DFT results

Formula	Symmetry	Theory	Result
NaLiAlF5	C2/c	r²SCAN	average Bader volume of Na 9.0 Å^3; average Bader volume of Li 2.8 Å^3; average Bader volume of Al 3.0 Å^3; average Bader volume of F 15.2 Å^3
NiIrO4	Cmmm	HSE06	calculated minimum direct band gap 0.85 eV